DFT results

Formula & Symmetry & System & Functional & Principal ¹³C hyperfine coupling constant of smallest magnitude [MHz] & Principal ¹³C hyperfine coupling constant of intermediate magnitude [MHz] & Largest-magnitude principal value of the ¹³C hyperfine tensor [MHz] & Core spin-polarisation contribution to the ¹³C Fermi contact term [MHz] \\
\hline
3C-SiC & F-43m & W on Si's site, 3C polytype, charge 0, spin 1, about Td symmetry, nucleus: C with 4 Si at 1.89 Å, 3.61 Å from the atom with the most spin, mean of 12 alike & DFT-HSE06 & 0.45 & -0.62 & -0.66 & 0.03 \\
C & Fd-3m, #227 & $\mathrm{N_{C}}$-$\mathrm{Si_{C}}$ pair, charge 0, spin 1/2, about Cs symmetry, nucleus: C with 4 C at 1.53 to 1.55 Å, 2.34 Å from the atom with the most spin, mean of 2 alike & DFT-HSE06 & 35.3 & 35.6 & 45.5 & -2.45 \\